Calculated properties

With PBEsol on r2SCAN geometries, we obtain for Pd migration by the vacancy mechanism in TiAlN2 in I41/amd (an ordered alloy, on N's site, paired with a vacancy of N) (remark: not checked against measurements; activation energies built on it missed their lab check) a migration barrier (within the (001) plane) of 3.52 eV, a upper bound on the migration barrier (in all three dimensions) of 3.77 eV and a top of the highest hop in which the guest moves (above the lowest guest-vacancy pair) of 1.32 eV.

With r2SCAN+rVV10, we obtain for the reaction Ru(EtCp)2 → Ru(EtCp)* + EtCp* (dissociative adsorption) on clean Ir(111) (1.02 nm² simulation cell) (remark: this method missed its lab check on barriers; a higher saddle may lie on the way; crowded by its periodic images) a transition-state energy (relative to the separated reactants) of -0.89 eV and a reverse barrier of 2.46 eV.

Calculations on a single Sn adatom at a close-packed step of fcc Co(100) with transition-state theory on r2SCAN+rVV10 with RPBE's prefactor (remark: this method missed its lab check on barriers) yield a rate per path of descending the step by a hop (25 °C) of 58 s⁻¹, a rate per path of descending the step by a hop (100 °C) of 7600 s⁻¹, a rate per path of descending the step by a hop (250 °C) of 2e+06 s⁻¹ and a rate per path of descending the step by a hop (400 °C) of 4.3e+07 s⁻¹.

Calculations on an O atom (bonded to Mo; accepting an H bond from O; one of 2 alike) of intact adsorbed MoO2Cl2 on Ge(100)-2×1 surface saturated with H–Ge–Ge–OH dimers, all oriented the same way within a row (surface coverage 0.78 nm⁻²) with HSE06 ΔSCF on r2SCAN+rVV10 geometries (remark: not checked against measurements; less sure, as electrons probably drifted into a level that the hole pulls down) yield a core-level O 1s binding-energy shift (relative to O bonded to Mo in gaseous MoO2Cl2) of -2.56 eV.

With ωB97M-V/SMD//B3LYP-D4, we obtain for Si-Si bond cleavage in Si(SiH3)F2-SiH3 (a cluster model of silicon) by HF2⁻ in aqueous solution (extra explicit waters: 2, etchant: 1 M, mechanism: associative) (remark: this method missed its lab check) a Gibbs energy of the reactant complex relative to the separated reactants (25 °C) of 16.1 kJ/mol, a Gibbs energy of the first intermediate relative to the separated reactants (adduct, 25 °C) of -4.5 kJ/mol, a Gibbs energy of the second transition state relative to the separated reactants (Si-Si breaks, 25 °C) of 54.2 kJ/mol, a Gibbs energy of the second intermediate relative to the separated reactants (with the bond broken and a new group on the center, 25 °C) of 47.3 kJ/mol and a Gibbs energy of the product complex relative to the separated reactants (25 °C) of -145.4 kJ/mol.

With PBEsol ΔSCF on r2SCAN+rVV10 geometries, we obtain for an In atom (in Cl3In; bonded to 3 Cl, and to Ge of the surface) of reacted InCl3 (inserted into a surface Ge-Si bond) on Si0.5Ge0.5(100)-(2×1), with one H on each dimer atom (coverage 0.82 per nm²) (remark: its lab check passed, but had no case like this; one random arrangement of the alloy; its calibration, in a metal, may not carry over; other products may be lower) a core-level In 3d5/2 binding energy (from the vacuum level of the adsorbate-free surface, calibrated to one measured line) of 449.44 eV.

With harmonic transition-state theory on optB88-vdW//rev-vdW-DF2, we obtain for SiHOC(CH3)(CHC(CH3)(O))* → SiH* + acac* on Ru(10-11) (acac: acetylacetonate) (remark: the same calculation in rev-vdW-DF2 missed its lab check on barriers) a log10 of the forward rate constant in s⁻¹ (200 °C) of 7.2, a log10 of the forward rate constant in s⁻¹ (300 °C) of 8.1 and a log10 of the forward rate constant in s⁻¹ (400 °C) of 8.8.

Calculations on an interstitial palladium atom (Pd_i) in monoclinic WO3 (tungsten trioxide) in #14 with HSE06 (remark: this charge state isn't settled) yield a distance from the Pd atom to its nearest neighbour, O (charge +4) of 1.93 Å, a distance from the Pd atom to its nearest neighbour, O (charge +3) of 1.97 Å, a distance from the Pd atom to its nearest neighbour, O (charge +2) of 2.00 Å, a distance from the Pd atom to its nearest neighbour, O (charge +1) of 2.18 Å and a distance from the Pd atom to its nearest neighbour, O (charge -2) of 2.14 Å.

With rev-vdW-DF2//r2SCAN+rVV10, we obtain for O3 adsorbed on fluorinated bixbyite Y2O3(111), with 9.3 F per nm² (coverage 0.52 per nm², intact) (remark: not checked against measurements; the gap nearly closes, so it's sensitive to the cell and method; one of several forms of this termination) an adsorption energy (negative if bound) of -0.76 eV.

Calculations on a short-circuited Ru(0001)/ZrO2(111)/Ru(0001) capacitor with a polar Pca2_1 film (6 cation planes thick, hcp Ru strained to fit the film, abrupt single-domain model, polarization counted from cubic fluorite, with 1/2 O removed and 1/2 N added for each outermost cation at its top interface, polarized away from the top interface) with r2SCAN+rVV10 (remark: not checked against measurements; includes any change in the interface's reconstruction) yield an energy change from the stoichiometric interface (relative to O2 and N2 at 0 K, uncorrected) of 2.31 eV per O replaced.

Calculations on Sn migration by the interstitial mechanism in NbB2 in P6/mmm with r²SCAN yield a magnetic moment of Sn (in the lowest state) of 0 μB, a relaxation volume (in the lowest state) of 31.1 Å³, a shortest Sn-B distance (in the lowest state) of 2.10 Å and a shortest Sn-Nb distance (in the lowest state) of 2.65 Å.

With r²SCAN, we obtain for ZnSe:Al (F-43m, N_Al = 3.4×10²⁰ cm⁻³, 1.56% of Zn sites) (neutral dopants arranged periodically, fixed undoped r2SCAN cell, without spin-orbit interaction) (remark: the same calculation in HSE06 missed its lab check) a calculated change in the band gap on doping (between the host-like band edges) of -0.012 eV.